Computed values

* an O vacancy with 2 N in place of 2 O beside it near the interface of amorphous SiO2 on amorphous InGaZnO4, 0.7 Å into the amorphous InGaZnO4 from interface 2: HSE (remark: one site in one model; its depth differs with its charge; this method missed its lab check) isotropic N-14 hyperfine coupling of the atom with the most spin (charge state +1) 29.0 MHz